DFT results

BiCsO3 (Pm-3m) was studied in BLYP, where its computed band gap equals 0.00 eV.

SnGe2Si (Cm) (-1.5% strain applied along the [100] axis) was studied in PBE, where its lattice constant a equals 13.63 angstrom, its b equals 4.186 angstrom, its cell parameter along the c axis equals 7.273 angstrom, its calculated density equals 4.742 g/cc, its nearest-neighbor distance averaged over all atoms equals 2.494 angstrom and its distance from silicon to the closest atom in its first coordination shell equals 2.422 angstrom.

Within r²SCAN, chalcopyrite SnCdSb2 (+0.75% equibiaxial strain in (001)) is found to have a lattice strain Δd/d0 of the (001) planes of -0.824 %.

Within PBEsol, BiFeSrCaO6 (F-43m) (under 4 GPa pressure) is found to have a density of electronic states g(E) within roughly 0.2 eV on either side of the Fermi level of 0.336 states/eV per atom, an electron spin polarization in an energy window around EF of -82.17 % and a largest on-site spin moment of 2.208 μB.

Within PBEsol, A15 CoV3 is found to have a ΔHf of -0.22 eV/atom.

AcH2 (actinium dihydride) (Fm-3m) (-2.25% strain applied along the [111] axis) was studied in r²SCAN, where its lowest optical-branch frequency at the BZ center (negative for an imaginary mode) equals 788.0 cm^-1.

A sheet of InSe was studied in PBE0@PBE, where its VBM depth below vacuum equals 6.77 eV.

NbTaLi2O6 (R-3) was studied in PBEsol, where its orientationally averaged effective hole mass (harmonic average) equals 1.687 m_e, its G_Hill equals 99.40 GPa, its Young's modulus E in the Hill approximation equals 243.9 GPa, its elastic modulus C11 equals 270.3 GPa and its elastic modulus C12 equals 51.67 GPa.

calcite-type manganese carbonate (+1% strain applied along the [11-20] axis) was studied in PBEsol, where its computed Eg^dir equals 2.148 eV.

Within PBE, Mg2PBr (P3m1) (-3.6% equibiaxial strain in (0001)) is found to have a lattice strain Δd/d0 of the (0001) planes of 1.696 %.

Within rev-vdW-DF2, Na4NCl (P-6m2) is found to have a lattice constant a of 4.363 angstrom, a cell parameter along the c axis of 7.129 angstrom, a calculated density of 1.998 g/cc and a nearest-neighbor distance averaged over all atoms of 2.571 angstrom.

Within r²SCAN, TiZrN2 (P-6m2) (P3m1 symmetry prior to optimization) is found to have a ΔHf of -1.84 eV/atom.